Simulation summary

Task: estimate the ωB97X-D3(BJ) result for gaseous HfCl4(NH3)⁻ (doublet, anion of: amminetetrachlorohafnium).
Answer: max. bond angle Cl-Hf-N 157 °

Q: What does ωB97X-D3(BJ) give for gaseous HfCl3(NH2)⁻ (doublet, anion of: amidotrichlorohafnium)?
A: The max. bond angle Cl-Hf-N is 147 °.